compound	case	functional	remark	E$_{seg}$ vs. substitutional solute in bulk NiSi$_2$ (E$_{seg}$ < 0: segregation favored) [eV]
Ru substituting for Si at the Σ11 (113)[1-10] symmetric tilt grain boundary in fluorite NiSi2	substituting for Si on the boundary plane, one solute atom per 0.72 nm²	r2SCAN meta-GGA	not checked against measurements	-0.81